Formula & Space group & Functional & Directional harmonic mean hole mass ⟨1/mh*⟩⁻¹ [mₑ] & Modulus of rigidity (Hill average) [GPa] & VRH Young's modulus [GPa] & Median optical transition energy E_med [eV] & ν_VRH \\
\hline
IrAsTe & Pca21 & PBEsol & 0.333 & 96.65 & 240.7 & 3.343 & 0.245 \\